We ran r²SCAN+U on double perovskite Ba2MnWO6 (space group Fm-3m) and found that its nearest neighbours (W–O) is 1.93 Å, its nearest neighbours (Mn–O) is 2.18 Å and its nearest neighbours (Ba–O) is 2.91 Å.
When V2SiO4 (space group Pnma) is calculated with r²SCAN+U, the nearest neighbours (Si–O) is 1.62 Å and the nearest neighbours (V–O) is 2.13 Å.
We ran DFT-r2SCAN on Bi₂Te₂O₅(TeO₃)₂ (space group #14) and found that its nearest neighbours (Te–O) is 1.87 Å and its nearest neighbours (Bi–O) is 2.20 Å.
We ran r²SCAN+rVV10 on Ti₂Se₃S (space group #164) and found that its nearest neighbours (Ti–S) is 2.43 Å and its nearest neighbours (Ti–Se) is 2.54 Å.
We ran DFT-r2SCAN on Sm₃DyHo₄ (space group #31) and found that its nearest neighbours (Ho–Ho) is 3.55 Å, its nearest neighbours (Dy–Ho) is 3.56 Å and its nearest neighbours (Sm–Ho) is 3.57 Å.
We ran DFT-r2SCAN on Mg₄Pd₃Au (space group #166) and found that its nearest neighbours (Mg–Pd) is 2.72 Å and its nearest neighbours (Mg–Au) is 2.77 Å.
We ran r²SCAN+rVV10 on PbTcO₄Br (space group #12) and found that its nearest neighbours (Tc–O) is 1.70 Å, its nearest neighbours (Pb–O) is 2.52 Å and its nearest neighbours (Pb–Br) is 2.87 Å.
When AlWO₄ (space group #12) is calculated with DFT-r2SCAN, the nearest neighbours (Al–O) is 1.88 Å and the nearest neighbours (W–O) is 1.91 Å.
We ran r²SCAN+U on monoclinic VO₂ (space group #14) and found that its nearest neighbours (V–O) is 1.80 Å.
When A-site-ordered perovskite YCu₃Fe₄O₁₂ is calculated with r²SCAN+U, the nearest neighbours (Cu–O) is 1.86 Å, the nearest neighbours (Fe–O) is 1.99 Å and the nearest neighbours (Y–O) is 2.58 Å.
We ran DFT-r2SCAN on La5O2NS4 (space group C2/m) and found that its nearest neighbours (La–N) is 2.35 Å, its nearest neighbours (La–O) is 2.37 Å and its nearest neighbours (La–S) is 2.82 Å.
When V₃O₅ (space group #2) is calculated with r²SCAN+U, the nearest neighbours (V–O) is 1.74 Å.
When 4H-SiC is calculated with DFT-r2SCAN, the nearest neighbours (Si–C) is 1.88 Å.
When ScHfN₂ (space group #166) is calculated with DFT-r2SCAN, the nearest neighbours (Hf–N) is 2.24 Å and the nearest neighbours (Sc–N) is 2.27 Å.
We ran r²SCAN+rVV10 on ZnNi₂Te₃ (space group #11) and found that its nearest neighbours (Zn–Ni) is 2.49 Å and its nearest neighbours (Ni–Te) is 2.52 Å.
We ran DFT-r2SCAN on Sc3Ti5N8 (space group R-3m) and found that its nearest neighbours (Ti–N) is 2.12 Å and its nearest neighbours (Sc–N) is 2.20 Å.
When WMo₃S₈ (space group #187) is calculated with r²SCAN+rVV10, the nearest neighbours (Mo–S) is 2.40 Å and the nearest neighbours (W–S) is 2.41 Å.
When olivine CoPO₄ is calculated with r²SCAN+U, the nearest neighbours (P–O) is 1.53 Å and the nearest neighbours (Co–O) is 1.85 Å.
When SnSbSe₃ (space group #160) is calculated with r²SCAN+rVV10, the nearest neighbours (Sn–Se) is 2.75 Å and the nearest neighbours (Sb–Se) is 2.79 Å.
We ran DFT-r2SCAN on CuBSeS (space group #9) and found that its nearest neighbours (B–S) is 1.95 Å, its nearest neighbours (B–Se) is 2.08 Å and its nearest neighbours (Cu–S) is 2.26 Å.
We ran r²SCAN+rVV10 on pyrite-type MnTe₂ (space group #205) and found that its nearest neighbours (Te–Te) is 2.78 Å and its nearest neighbours (Mn–Te) is 2.88 Å.
When UTiSe₄ (space group #10) is calculated with r²SCAN+rVV10, the nearest neighbours (Ti–Se) is 2.56 Å and the nearest neighbours (U–Se) is 2.78 Å.
When RbLiPbSe₂ (space group #12) is calculated with r²SCAN+rVV10, the nearest neighbours (Li–Se) is 2.56 Å, the nearest neighbours (Pb–Se) is 2.75 Å and the nearest neighbours (Rb–Se) is 3.37 Å.
When κ-Ga₂O₃ is calculated with DFT-r2SCAN, the nearest neighbours (Ga–O) is 1.82 Å.